* gas-phase insertion pathway from IrH(PF₃)₄ + SiH₂ to Ir(SiH₃)(PF₃)₄: ωB97X-D3(BJ) Ir-H distance (broken bond, in the product) 3.30 Å, Ir-H Mayer bond order (broken bond, in the product) 0.00, Ir-Si distance (new bond in the product) 2.45 Å, Ir-Si Mayer bond order (new bond in the product) 0.69, Si-H distance (new bond in the product) 1.49 Å, Si-H Mayer bond order (new bond in the product) 0.94